Simulation summary

Nb₄Cu (Fmmm) by DFT (LDA) => electronic density of states near the Fermi level (within about 0.2 eV) 0.907 states/eV per atom
Nb₂TiMo (Cmm2) by DFT (PBEsol) => electronic density of states near the Fermi level (within about 0.2 eV) 1.280 states/eV per atom, avg. Fermi velocity vF 3.466 10⁵ m/s, Hill-averaged shear modulus GH 42.34 GPa, E_VRH 117.7 GPa, isotropically averaged Drude plasma energy 5.961 eV, mean ρ0 × λ over crystal directions 6.378 10⁻¹⁶ Ω m²
ZrVC (C2/m) by DFT (r2SCAN) => electronic density of states near the Fermi level (within about 0.2 eV) 0.645 states/eV per atom, isotropically averaged Drude plasma energy 3.227 eV, mean ρ0 × λ over crystal directions 15.17 10⁻¹⁶ Ω m²
Ti2NbCu6 (P6/mmm) by LDA (VWN) => electronic density of states near the Fermi level (within about 0.2 eV) 0.552 states/eV per atom